CuAg3Si2S2Se4 (space group P1)
functional: r2SCAN0
remark: doubtful: it includes the strain energy of another functional's geometry
energy relative to the composition-weighted average of Cu2SiSSe2 and Ag2SiSSe2 in their Cmc21 forms: 7.380 meV per atom

karelianite (V2O3), (11-20) surface, slab thickness = 7.2 Å
functional: r2SCAN+D3(BJ)-ATM
remark: doubtful: the result may owe much to the strain of another method's geometry
density of electronic states g(E) within roughly 0.2 eV on either side of the Fermi level: 0.413 states/eV per atom
maximum spin magnetic moment on a single atom: 1.793 Bohr magnetons

(100)-oriented monoclinic MnAuO3 surface (space group P21/m), slab thickness = 4.4 Å
functional: HSE06
remark: not the ground state; doubtful: it includes the strain energy of another functional's geometry
surface energy σ: 0.54 J/m2

(001)-oriented monoclinic RbPO3 surface (space group P21/c), slab thickness = 12.0 Å
functional: r2SCAN+D3(BJ)-ATM
surface energy σ: 0.34 J/m2

YSc2Cu, (110)-oriented film, approximately 8 Å thick, indexed in the ordered unit cell, with Hf on the outermost Sc sites
functional: optB88-vdW
calculated Eg: 0.00 eV

triclinic K2B2S7 (space group P-1), substitutional Sr impurity at the K site, 1-in-8 replacement
functional: PBEsol
substitution energy: -0.51 eV

MAX-phase Ta2GaC, substitutional Cr impurity at the Ta site, 1-in-16 replacement
functional: r2SCAN+rVV10
substitution energy: 1.50 eV

tetragonal Hf2Ge (space group I4/mcm), substitutional In impurity at the Hf site, 1-in-16 replacement
functional: r2SCAN
unit cell dimension a: 6.622 Å
c-axis lattice parameter: 5.287 Å
average bond length at the dopant site (15 nearest neighbors): 3.243 Å
per-atom volume change ΔV/V0: 0.615 %

In2GaPSb2 (space group P3m1), neutral Sb vacancy (next to 3 Ga and 1 In), 24-atom cell, from the pure elements
functional: PBEsol
E_form: 2.51 eV

hexagonal Sc3Sb2Te (space group P63/mmc), neutral Te on the Sc site (next to 6 Sb), cell size N_atoms = 48
functional: r2SCAN+SOC
density of electronic states g(E) within roughly 0.4 eV on either side of the Fermi level: 0.509 states/eV per atom

trigonal SnSi6C (space group P3m1)
functional: r2SCAN
remark: doubtful
density of electronic states g(E) within roughly 0.4 eV on either side of the Fermi level: 0.132 states/eV per atom

K2PdF6 (space group P-3m1), neutral K vacancy, 27-atom cell
functional: AM05
net spin magnetic moment per cell: 0.996 Bohr magnetons
maximum spin magnetic moment on a single atom: 0.134 Bohr magnetons